a-InZnO (In:Zn = 1:5), O atom (neighbours Zn at 1.95 Å (which has 4 O), Zn at 1.96 Å (4 O), Zn at 1.98 Å (4 O), Zn at 2.04 Å (4 O)), defect-free, melt-quenched sample 1, broadened by 1 eV, energy scale aligned to the experimental peak of ZnO
functional: r2SCAN with a full core hole
remark: such values missed their lab check; a learned potential made the glass
photon energy at which the O K-edge absorption cross section first reaches 0.25 Mb: 532.10 eV
center of mass of the O K-edge XAS spectrum between 528 and 548 eV: 538.48 eV
X-ray absorption peak energy E_p (O K edge, 1st of 2 peaks): 535.0 eV
photon energy of O K-edge absorption peak 2 of 2: 544.6 eV

amorphous In-Ga-Zn oxide (In:Ga:Zn = 1:4:1), O atom (neighbours Ga at 1.81 Å (which has 4 O), Ga at 1.82 Å (4 O), Zn at 2.03 Å (5 O)), defect-free, quenched sample 3, 1 eV broadening, energy scale calibrated to ZnO's measured peak
functional: r2SCAN with half a core hole
remark: such values missed their lab check; a learned potential made the glass
photon energy at which the O K-edge absorption cross section first reaches 0.25 Mb: 532.70 eV
center of mass of the O K-edge XAS spectrum between 528 and 548 eV: 539.36 eV
X-ray absorption peak energy E_p (O K edge, 1st of 2 peaks): 535.9 eV
photon energy of O K-edge absorption peak 2 of 2: 539.4 eV

a-InGaO (In:Ga = 1:2), O atom (neighbours Ga at 1.89 Å (which has 6 O), In at 2.06 Å (5 O), In at 2.11 Å (5 O)), defect-free, melt-quenched sample 3, broadened by 1 eV, energy scale aligned to the experimental peak of ZnO
functional: r2SCAN with a full core hole
remark: such values missed their lab check; a learned potential made the glass
photon energy at which the O K-edge absorption cross section first reaches 0.25 Mb: 531.78 eV
center of mass of the O K-edge XAS spectrum between 528 and 548 eV: 538.77 eV
X-ray absorption peak energy E_p (O K edge, 1st of 3 peaks): 533.4 eV
photon energy of O K-edge absorption peak 2 of 3: 537.3 eV
energy position of peak 3 of 3 in the O K-edge absorption spectrum: 539.7 eV

amorphous 2:1:3 indium-gallium-zinc oxide, O atom (neighbours Zn at 1.91 Å (which has 4 O), Zn at 1.93 Å (4 O), Zn at 1.96 Å (4 O); 3.11 Å from the defect) at an O vacancy (charge +2; the missing O was bonded to 2 In and 2 Zn; nearest metals Zn at 1.8 Å, In at 2.6 Å, Zn at 2.6 Å, In at 2.7 Å and In at 3.4 Å), smeared by 1 eV, energy axis anchored to the peak position measured for ZnO
functional: r2SCAN with a full core hole
remark: such values missed their lab check; a learned potential made the glass; includes a lasting rearrangement of the glass
photon energy at which the O K-edge absorption cross section first reaches 0.25 Mb: 531.46 eV
center of mass of the O K-edge XAS spectrum between 528 and 548 eV: 538.51 eV
X-ray absorption peak energy E_p (O K edge, 1st of 3 peaks): 533.3 eV
photon energy of O K-edge absorption peak 2 of 3: 536.0 eV
energy position of peak 3 of 3 in the O K-edge absorption spectrum: 543.0 eV

amorphous InGaZnO4, O atom (neighbours Ga at 1.87 Å (which has 5 O), In at 1.99 Å (5 O), In at 2.17 Å (6 O); 2.56 Å from the defect) at an O vacancy (charge +2; the missing O was bonded to 2 In and 2 Ga; nearest metals In at 2.2 Å, Ga at 2.3 Å, Ga at 2.4 Å, In at 2.7 Å and Ga at 3.3 Å), 1 eV broadening, energy scale calibrated to ZnO's measured peak
functional: r2SCAN with half a core hole
remark: such values missed their lab check; a learned potential made the glass
photon energy at which the O K-edge absorption cross section first reaches 0.25 Mb: 530.96 eV
center of mass of the O K-edge XAS spectrum between 528 and 548 eV: 538.83 eV
X-ray absorption peak energy E_p (O K edge, 1st of 4 peaks): 532.7 eV
photon energy of O K-edge absorption peak 2 of 4: 534.3 eV
energy position of peak 3 of 4 in the O K-edge absorption spectrum: 538.2 eV
location of the 4th of 4 maxima in the O K-edge absorption cross-section: 540.1 eV

a-InGaO (In:Ga = 2:1), O atom (neighbours Ga at 1.81 Å (which has 4 O), Ga at 1.90 Å (4 O), In at 2.13 Å (6 O); 3.4 Å from the defect) at an O vacancy (charge 0; the missing O was bonded to 1 In and 2 Ga; nearest metals In at 1.5 Å, Ga at 1.9 Å, In at 3.2 Å, Ga at 3.2 Å and Ga at 3.4 Å), smeared by 1 eV, energy axis anchored to the peak position measured for ZnO
functional: r2SCAN with half a core hole
remark: such values missed their lab check; a learned potential made the glass; includes a lasting rearrangement of the glass
photon energy at which the O K-edge absorption cross section first reaches 0.25 Mb: 532.81 eV
center of mass of the O K-edge XAS spectrum between 528 and 548 eV: 539.09 eV
X-ray absorption peak energy E_p (O K edge, 1st of 3 peaks): 535.1 eV
photon energy of O K-edge absorption peak 2 of 3: 538.2 eV
energy position of peak 3 of 3 in the O K-edge absorption spectrum: 543.6 eV

a-InZnO (In:Zn = 2:1), O atom (neighbours Zn at 1.97 Å (which has 4 O), In at 2.11 Å (4 O), In at 2.17 Å (6 O); 2.33 Å from the defect) at an O vacancy (charge +2; the missing O was bonded to 3 In and 1 Zn; nearest metals In at 2.1 Å, In at 2.2 Å, Zn at 2.3 Å, In at 2.7 Å and Zn at 3.2 Å), smeared by 1 eV, energy axis anchored to the peak position measured for ZnO
functional: r2SCAN with half a core hole
remark: such values missed their lab check; a learned potential made the glass; includes a lasting rearrangement of the glass
photon energy at which the O K-edge absorption cross section first reaches 0.25 Mb: 530.75 eV
center of mass of the O K-edge XAS spectrum between 528 and 548 eV: 537.98 eV
X-ray absorption peak energy E_p (O K edge, 1st of 4 peaks): 533.0 eV
photon energy of O K-edge absorption peak 2 of 4: 537.5 eV
energy position of peak 3 of 4 in the O K-edge absorption spectrum: 540.2 eV
location of the 4th of 4 maxima in the O K-edge absorption cross-section: 544.0 eV

amorphous 2:3:1 indium-gallium-zinc oxide, O atom (neighbours Ga at 1.83 Å (which has 4 O), Zn at 1.89 Å (5 O), In at 2.16 Å (5 O); 2.97 Å from the defect) at an O vacancy (charge 0; the missing O was bonded to 2 In and 1 Ga; nearest metals Ga at 1.5 Å, In at 2.4 Å, In at 2.5 Å, Zn at 2.9 Å and Ga at 2.9 Å), smeared by 1 eV, energy axis anchored to the peak position measured for ZnO
functional: r2SCAN with a full core hole
remark: such values missed their lab check; a learned potential made the glass
photon energy at which the O K-edge absorption cross section first reaches 0.25 Mb: 531.85 eV
center of mass of the O K-edge XAS spectrum between 528 and 548 eV: 538.39 eV
X-ray absorption peak energy E_p (O K edge, 1st of 4 peaks): 533.9 eV
photon energy of O K-edge absorption peak 2 of 4: 535.5 eV
energy position of peak 3 of 4 in the O K-edge absorption spectrum: 537.8 eV
location of the 4th of 4 maxima in the O K-edge absorption cross-section: 540.3 eV

a-GaZnO (Ga:Zn = 1:2), mean spectrum of 8 random O atoms, defect-free, melt-quenched sample 4, broadened by 1 eV, energy scale aligned to the experimental peak of ZnO
functional: r2SCAN with a full core hole
remark: such values missed their lab check; a learned potential made the glass
photon energy at which the O K-edge absorption cross section first reaches 0.25 Mb: 532.24 eV
center of mass of the O K-edge XAS spectrum between 528 and 548 eV: 538.74 eV
energy position E_max of the only O K-edge XAS maximum: 534.9 eV

amorphous In-Ga-Zn oxide (In:Ga:Zn = 3:1:1), O atom (neighbours Zn at 1.84 Å (which has 4 O), Zn at 1.89 Å (4 O), In at 2.09 Å (6 O)), defect-free, quenched sample 5, 1 eV broadening, energy scale calibrated to ZnO's measured peak
functional: LAK with a full core hole on r2SCAN geometries
remark: such values missed their lab check; a learned potential made the glass
photon energy at which the O K-edge absorption cross section first reaches 0.25 Mb: 531.74 eV
center of mass of the O K-edge XAS spectrum between 528 and 548 eV: 538.54 eV
X-ray absorption peak energy E_p (O K edge, 1st of 3 peaks): 534.1 eV
photon energy of O K-edge absorption peak 2 of 3: 540.0 eV
energy position of peak 3 of 3 in the O K-edge absorption spectrum: 542.7 eV

amorphous 1:1:2 indium-gallium-zinc oxide, O atom (neighbours Ga at 1.83 Å (which has 4 O), Zn at 2.07 Å (4 O), In at 2.16 Å (6 O), In at 2.29 Å (6 O)), defect-free, melt-quenched sample 8, broadened by 1 eV, energy scale aligned to the experimental peak of ZnO
functional: r2SCAN with a full core hole
remark: such values missed their lab check; a learned potential made the glass
photon energy at which the O K-edge absorption cross section first reaches 0.25 Mb: 532.65 eV
center of mass of the O K-edge XAS spectrum between 528 and 548 eV: 538.52 eV
X-ray absorption peak energy E_p (O K edge, 1st of 4 peaks): 534.4 eV
photon energy of O K-edge absorption peak 2 of 4: 537.8 eV
energy position of peak 3 of 4 in the O K-edge absorption spectrum: 541.0 eV
location of the 4th of 4 maxima in the O K-edge absorption cross-section: 546.0 eV

amorphous 3:2:1 indium-gallium-zinc oxide, O atom (neighbours Ga at 1.90 Å (which has 4 O), In at 2.28 Å (5 O), In at 2.34 Å (6 O), In at 2.35 Å (5 O); 2.48 Å from the defect) at an O vacancy (charge 0; the missing O was bonded to 4 In; nearest metals In at 1.7 Å, In at 2.1 Å, In at 2.1 Å, In at 2.3 Å and Ga at 3.3 Å), smeared by 1 eV, energy axis anchored to the peak position measured for ZnO
functional: r2SCAN with half a core hole
remark: such values missed their lab check; a learned potential made the glass
photon energy at which the O K-edge absorption cross section first reaches 0.25 Mb: 530.95 eV
center of mass of the O K-edge XAS spectrum between 528 and 548 eV: 538.16 eV
X-ray absorption peak energy E_p (O K edge, 1st of 2 peaks): 534.0 eV
photon energy of O K-edge absorption peak 2 of 2: 537.3 eV

amorphous 2:2:1 indium-gallium-zinc oxide, O atom (neighbours Ga at 1.87 Å (which has 4 O), Zn at 1.97 Å (4 O), Zn at 2.07 Å (5 O), In at 2.36 Å (6 O)), defect-free, melt-quenched sample 7, broadened by 1 eV, energy scale aligned to the experimental peak of ZnO
functional: r2SCAN with half a core hole
remark: such values missed their lab check; a learned potential made the glass
photon energy at which the O K-edge absorption cross section first reaches 0.25 Mb: 532.62 eV
center of mass of the O K-edge XAS spectrum between 528 and 548 eV: 538.60 eV
energy position E_max of the only O K-edge XAS maximum: 537.0 eV

amorphous 1:3:6 indium-gallium-zinc oxide, O atom (neighbours Zn at 1.84 Å (which has 4 O), Zn at 1.87 Å (5 O), Zn at 1.93 Å (5 O)), defect-free, melt-quenched sample 8, broadened by 1 eV, energy scale aligned to the experimental peak of ZnO
functional: r2SCAN with a full core hole
remark: such values missed their lab check; a learned potential made the glass
photon energy at which the O K-edge absorption cross section first reaches 0.25 Mb: 531.79 eV
center of mass of the O K-edge XAS spectrum between 528 and 548 eV: 538.76 eV
X-ray absorption peak energy E_p (O K edge, 1st of 3 peaks): 534.8 eV
photon energy of O K-edge absorption peak 2 of 3: 541.4 eV
energy position of peak 3 of 3 in the O K-edge absorption spectrum: 543.7 eV

a-InZnO (In:Zn = 5:1), O atom (neighbours In at 2.11 Å (which has 6 O), Zn at 2.14 Å (5 O), In at 2.15 Å (5 O), In at 2.20 Å (6 O)), defect-free, melt-quenched sample 4, broadened by 1 eV, energy scale aligned to the experimental peak of ZnO
functional: r2SCAN with a full core hole
remark: such values missed their lab check; a learned potential made the glass
photon energy at which the O K-edge absorption cross section first reaches 0.25 Mb: 531.82 eV
center of mass of the O K-edge XAS spectrum between 528 and 548 eV: 538.29 eV
X-ray absorption peak energy E_p (O K edge, 1st of 2 peaks): 533.6 eV
photon energy of O K-edge absorption peak 2 of 2: 537.7 eV

amorphous Ga-Zn oxide (Ga:Zn = 5:1), O atom (neighbours Ga at 1.87 Å (which has 4 O), Ga at 1.87 Å (4 O), Ga at 1.92 Å (4 O)), defect-free, quenched sample 8, 1 eV broadening, energy scale calibrated to ZnO's measured peak
functional: LAK with a full core hole on r2SCAN geometries
remark: such values missed their lab check; a learned potential made the glass
photon energy at which the O K-edge absorption cross section first reaches 0.25 Mb: 533.52 eV
center of mass of the O K-edge XAS spectrum between 528 and 548 eV: 538.49 eV
energy position E_max of the only O K-edge XAS maximum: 535.4 eV

amorphous 2:1:1 indium-gallium-zinc oxide, O atom (neighbours Zn at 1.92 Å (which has 4 O), In at 2.04 Å (5 O), In at 2.07 Å (6 O), Ga at 2.33 Å (5 O)), defect-free, melt-quenched sample 6, broadened by 1 eV, energy scale aligned to the experimental peak of ZnO
functional: r2SCAN with a full core hole
remark: such values missed their lab check; a learned potential made the glass
photon energy at which the O K-edge absorption cross section first reaches 0.25 Mb: 531.98 eV
center of mass of the O K-edge XAS spectrum between 528 and 548 eV: 538.85 eV
X-ray absorption peak energy E_p (O K edge, 1st of 4 peaks): 533.7 eV
photon energy of O K-edge absorption peak 2 of 4: 535.2 eV
energy position of peak 3 of 4 in the O K-edge absorption spectrum: 539.9 eV
location of the 4th of 4 maxima in the O K-edge absorption cross-section: 546.7 eV

a-GaZnO (Ga:Zn = 2:1), O atom (neighbours Ga at 1.83 Å (which has 4 O), Ga at 1.85 Å (4 O), Zn at 1.97 Å (4 O)), defect-free, melt-quenched sample 5, broadened by 1 eV, energy scale aligned to the experimental peak of ZnO
functional: r2SCAN with a full core hole
remark: such values missed their lab check; a learned potential made the glass
photon energy at which the O K-edge absorption cross section first reaches 0.25 Mb: 532.96 eV
center of mass of the O K-edge XAS spectrum between 528 and 548 eV: 538.71 eV
X-ray absorption peak energy E_p (O K edge, 1st of 3 peaks): 534.6 eV
photon energy of O K-edge absorption peak 2 of 3: 536.2 eV
energy position of peak 3 of 3 in the O K-edge absorption spectrum: 545.8 eV

amorphous 3:1:2 indium-gallium-zinc oxide, hydroxyl's O at interstitial H (charge +1)
functional: r2SCAN with half a core hole
remark: such values missed their lab check; a learned potential made the glass; some sites aren't minima in HSE06; some sites include a lasting rearrangement of the glass
site-averaged O K-edge XANES onset energy (29 sites, 0.25 Mb cross-section criterion, 1 eV broadening, energy scale aligned with the measured ZnO peak): 533.50 eV
lowest site-resolved O K-edge NEXAFS onset (29 sites, threshold of 0.25 Mb, spectra broadened by 1 eV and calibrated to the experimental peak of ZnO): 532.54 eV
29-site maximum of the O K-shell photoabsorption threshold E_th (0.25 Mb crossing, 1 eV smearing, calibrated to the experimental ZnO peak position): 534.56 eV
variability (1 SD) of the O K-edge absorption threshold across 29 sites: 0.46 eV
site-averaged O K-edge XANES onset energy (3 sites with 2 In nearest neighbors, 0.25 Mb cross-section criterion, 1 eV broadening, energy scale aligned with the measured ZnO peak): 533.41 eV
⟨E_onset⟩ of O K-edge XAS over the 9 sites bound to 2 In and 1 Zn (σ = 0.25 Mb, 1 eV smearing, energy scale set by the measured ZnO peak): 533.45 eV

amorphous 4:2:3 indium-gallium-zinc oxide, random O atom, defect-free
functional: r2SCAN with a full core hole
remark: such values missed their lab check; a learned potential made the glass
⟨E_onset⟩ of O K-edge XAS over the 4 sites bound to 2 In and 1 Zn (σ = 0.25 Mb, 1 eV smearing, energy scale set by the measured ZnO peak): 531.41 eV
⟨E_onset⟩ of O K-edge XAS over the 3 sites bound to 2 In and 2 Zn (σ = 0.25 Mb, 1 eV smearing, energy scale set by the measured ZnO peak): 531.66 eV
⟨E_onset⟩ of O K-edge XAS over the 5 sites bound to 3 In and 1 Zn (σ = 0.25 Mb, 1 eV smearing, energy scale set by the measured ZnO peak): 531.59 eV
⟨E_onset⟩ of O K-edge XAS over the 7 sites bound to 1 In and 2 Ga (σ = 0.25 Mb, 1 eV smearing, energy scale set by the measured ZnO peak): 532.39 eV
O K-edge XAS onset energy averaged over the 9 sites coordinated by 1 In, 1 Ga and 1 Zn (at a cross section of 0.25 Mb, broadened by 1 eV, aligned to the experimental ZnO peak): 531.79 eV
48-site mean of the normalised first moment M_1/M_0 of the O K-edge XAS (528–548 eV integration window, 1 eV broadening, calibrated against the measured ZnO peak): 538.53 eV

amorphous 2:1:2 indium-gallium-zinc oxide, O atom (neighbours Ga at 1.88 Å (which has 4 O), In at 2.06 Å (4 O), In at 2.23 Å (6 O); 1.68 Å from the defect) at an O vacancy (charge +2; the missing O was bonded to 1 In, 1 Ga and 1 Zn; nearest metals Ga at 1.9 Å, Zn at 2.0 Å, In at 2.6 Å, Ga at 3.3 Å and Ga at 3.3 Å), smeared by 1 eV, energy axis anchored to the peak position measured for ZnO
functional: r2SCAN with a full core hole
remark: such values missed their lab check; a learned potential made the glass; includes a lasting rearrangement of the glass
photon energy at which the O K-edge absorption cross section first reaches 0.25 Mb: 531.54 eV
center of mass of the O K-edge XAS spectrum between 528 and 548 eV: 538.45 eV
X-ray absorption peak energy E_p (O K edge, 1st of 3 peaks): 533.3 eV
photon energy of O K-edge absorption peak 2 of 3: 535.4 eV
energy position of peak 3 of 3 in the O K-edge absorption spectrum: 539.4 eV

a-GaZnO (Ga:Zn = 1:5), O atom (neighbours Zn at 1.88 Å (which has 4 O), Zn at 1.97 Å (4 O), Zn at 2.01 Å (4 O), Zn at 2.06 Å (4 O)), defect-free, melt-quenched sample 1, broadened by 1 eV, energy scale aligned to the experimental peak of ZnO
functional: r2SCAN with a full core hole
remark: such values missed their lab check; a learned potential made the glass
photon energy at which the O K-edge absorption cross section first reaches 0.25 Mb: 531.88 eV
center of mass of the O K-edge XAS spectrum between 528 and 548 eV: 538.62 eV
X-ray absorption peak energy E_p (O K edge, 1st of 3 peaks): 537.0 eV
photon energy of O K-edge absorption peak 2 of 3: 542.8 eV
energy position of peak 3 of 3 in the O K-edge absorption spectrum: 545.4 eV

amorphous 1:2:1 indium-gallium-zinc oxide, O atom (neighbours Ga at 1.89 Å (which has 5 O), Ga at 1.89 Å (5 O), Zn at 1.98 Å (4 O)), defect-free, melt-quenched sample 8, broadened by 1 eV, energy scale aligned to the experimental peak of ZnO
functional: r2SCAN with half a core hole
remark: such values missed their lab check; a learned potential made the glass
photon energy at which the O K-edge absorption cross section first reaches 0.25 Mb: 532.64 eV
center of mass of the O K-edge XAS spectrum between 528 and 548 eV: 538.85 eV
X-ray absorption peak energy E_p (O K edge, 1st of 2 peaks): 535.5 eV
photon energy of O K-edge absorption peak 2 of 2: 539.2 eV

a-InZnO (In:Zn = 1:2), O atom (neighbours Zn at 1.93 Å (which has 3 O), Zn at 2.01 Å (4 O), In at 2.18 Å (6 O), In at 2.20 Å (5 O); 2.59 Å from the defect) at an O vacancy (charge +2; the missing O was bonded to 3 In and 1 Zn; nearest metals In at 2.2 Å, Zn at 2.2 Å, In at 2.5 Å, In at 2.5 Å and Zn at 3.2 Å), smeared by 1 eV, energy axis anchored to the peak position measured for ZnO
functional: r2SCAN with half a core hole
remark: such values missed their lab check; a learned potential made the glass; includes a lasting rearrangement of the glass
photon energy at which the O K-edge absorption cross section first reaches 0.25 Mb: 531.45 eV
center of mass of the O K-edge XAS spectrum between 528 and 548 eV: 538.54 eV
X-ray absorption peak energy E_p (O K edge, 1st of 2 peaks): 533.8 eV
photon energy of O K-edge absorption peak 2 of 2: 538.2 eV